First-principles data

V2PdSe6 (C2/m) by optPBE-vdW => D(E) averaged from about 0.2 eV below to about 0.2 eV above E_F 0.688 states/eV per atom
BiSbO4 (I4_1/amd) by DFT-HSE06 => calculated band-gap energy 3.57 eV
N-Nb2O5 (C2/m), (001) biaxial strain, ε = -2.4% by DFT-r2SCAN (remark: doubtful: the cell isn't fully relaxed) => E(ε) − E(0) 20.23 meV atom⁻¹, average in-plane normal stress (+ tensile, − compressive) -9.532 GPa
C9H6AuClN3PS3 (P-1) by HSE06+D3 => distance from carbon to the furthest atom in its first coordination sphere 1.312 Å
Sc3C2 (P-3m1) by OFR2 => atomic volume 16.3 Å³/atom
VGe2 (P6_222) by MS-PBEl => atomic volume 14.4 Å³/atom
Ga3Al2N3As2 (C2) by DFT-r2SCAN => atomic volume 14.7 Å³/atom
Ir6CrV (P4/mmm) by DFT-r2SCAN => atomic volume 13.8 Å³/atom
Co4Cu3 (I4/mmm), on the lattice of Co4Pt3 by EAM (force field) => bulk modulus 100 GPa
InGeO3 (P-31m) by PBEsol+D3 => hole eff. mass (directional harmonic avg.) 0.824 m_0
D019 Mn3Ga (P63/mmc) by DFT-r2SCAN => atomic volume 14.4 Å³/atom
AgCu5 (P-62m) by DFT-r2SCAN => enthalpy of formation 0.08 eV/atom